Simulation summary

With r²SCAN, we obtain for RbN [Immm] a site magnetic moment (max.) of 0.30 μB, a μ_0M_s of 0.00 T and an energy change from FM to the most stable non-FM ordering of -23 meV per magnetic atom.
With r²SCAN, we obtain for Na2La2TiV3O12 [R32] a site magnetic moment (max.) of 0.78 μB, a μ_0M_s of 0.16 T and an energy change from FM to the most stable non-FM ordering of 9 meV per magnetic atom.